Computed values

According to rev-vdW-DF2, TiMo<sub>2</sub>Te<sub>6</sub> in No. 12 has a density of 7.095 g/cm3, a mean NN distance of 2.716 Å, an a of 17.59 Å, a lattice parameter b of 3.571 Å, a length of lattice vector c of 8.107 Å and a β (conventional cell) of 112.5 deg.
According to SevenNet-l3i5+D3(BJ) (machine-learned potential), Y<sub>2</sub>SrBaO<sub>5</sub> in No. 1 has an atomic volume of 16.9 Å³ per atom.
At the PBEsol level, Ni<sub>2</sub>PdGe<sub>4</sub> in No. 166 shows a density of states N(E) averaged over approximately E<sub>F</sub> ± 0.2 eV of 0.337 states/eV per atom.
At the r2SCAN level, AuCu<sub>5</sub>Co<sub>4</sub>Hf<sub>6</sub> in No. 38 (at 12 GPa) shows an a of 6.222 Å, a lattice parameter b of 11.41 Å, a length of lattice vector c of 6.519 Å, a density of 13.07 g/cm3, a mean NN distance of 2.507 Å and a smallest first-neighbour distance of copper of 2.503 Å.
According to HSE06, ordered Mg<sub>0.4</sub>Zn<sub>0.6</sub>S in No. 44 (-1% uniaxial deformation along [010]) has a computed smallest direct gap of 3.701 eV, an energy difference ΔE with respect to the unstrained lattice of 0.543 meV/atom and a σ (uniaxial, tension positive) of -0.768 GPa.
At the HSE06 level, PtCo in No. 62 shows a K<sub>0</sub> of 168 GPa.
At the SevenNet-l3i5 (machine-learned potential) level, CuKCs<sub>4</sub>O<sub>2</sub>S in No. 123 shows a formation energy from the elements of -1.01 eV per atom.
According to OFR2, Al<sub>6</sub>NiIr<sub>3</sub>Co<sub>2</sub> in No. 6 has a density of states N(E) averaged over approximately E<sub>F</sub> ± 0.4 eV of 0.315 states/eV per atom, a spin polarisation of the electronic states near the Fermi level of 22.84 % and a maximum local spin moment of 0.733 μB.
According to LDA, SnMnGe in No. 107 (90° magnetic spiral) has a density of states N(E) averaged over approximately E<sub>F</sub> ± 0.4 eV of 0.799 states/eV per atom and a maximum local spin moment of 1.175 μB.
At the PBEsol level, KRuO3 in P21/m (remark: doubtful: two programs disagree under PBEsol) shows a spin polarisation of the electronic states near the Fermi level of 21.70 %.
At the HSE06 level, Mg2ZrPbO6 in R3 (+1% biaxial strain in the (0001) plane) shows a computed band gap of 3.88 eV.
At the PET-OMat-S+D3(BJ) (machine-learned potential) level, LiTlBr2Cl2 in Cm shows a formation energy from the elements of -1.23 eV per atom.
At the vdW-DF-cx level, IrRhSrGe<sub>2</sub> in No. 119 (+1.5% equibiaxial strain in (110)) shows a density of states N(E) averaged over approximately E<sub>F</sub> ± 0.2 eV of 0.282 states/eV per atom, an energy difference ΔE with respect to the unstrained lattice of 5.730 meV/atom and a direction-averaged in-plane stress σ<sub>ip</sub> (positive for tension) of 3.108 GPa.
According to MACE-MPA-0 (machine-learned potential), UAsSe in P4/nmm has a formation energy from the elements of -0.96 eV per atom.
According to r2SCAN, InNb<sub>2</sub> in No. 63 has a lowest optical phonon frequency at Γ (imaginary shown as negative) of 46.41 cm⁻¹.
According to r2SCAN, PtPdNi2 in R-3m (spins ferromagnetic) has a density of states N(E) averaged over approximately E<sub>F</sub> ± 0.4 eV of 1.071 states/eV per atom, a spin polarisation of the electronic states near the Fermi level of -43.79 % and a maximum local spin moment of 0.958 μB.